Simulation summary

Calculations on a W adatom on Cu(100) with r2SCAN+rVV10 (remark: functionals disagree on its spin) yield a shortest distance to an Cu atom at the transition state of the lowest-barrier hop of 2.41 Å, a height above the topmost atom of the clean surface at the saddle point of the lowest-barrier hop of 1.89 Å, a Bader charge in the transition state (TS) of the easiest hop of 0.23 e and a magnitude of the Hirshfeld atomic spin population N↑ − N↓ of the adatom at the easiest hop's saddle point of 3.87 Bohr magnetons.